| crystal | symmetry | theory | Re ε_r at 633 nm wavelength | Im(ε) at 633 nm |
|---|---|---|---|---|
| Ta2MoCo | Fm-3m | r²SCAN | 11 | 33 |
| CuPt2Se4 | Fd-3m | r²SCAN | 7.9 | 15 |
| Ta2Ni4Zn3 | P-3m1 | r²SCAN | 10 | 23 |
| Sr2Pd4Zn5 | Fmmm | r²SCAN | -11 | 12 |
| Ba2MgIn4Al3 | P-4m2 | r²SCAN | 0.63 | 28 |
| LaPdPt2Ga2 | P-3m1 | r²SCAN | -4.6 | 17 |
| Ba2Au5Al5 | Amm2 | r²SCAN | -1.9 | 21 |
| Ca4YSe5 | I4/m | r2SCAN+rVV10 | 3.2 | 0.32 |
| EuRuGa | P4/nmm | r²SCAN | 5.1 | 17 |
| ZrTi2Ni6 | P-1 | r²SCAN | 15 | 18 |
| SrRh2InSi | P4/nmm | r²SCAN | -6.3 | 15 |
| YbPb3 | Pm-3m | r²SCAN | -30 | 19 |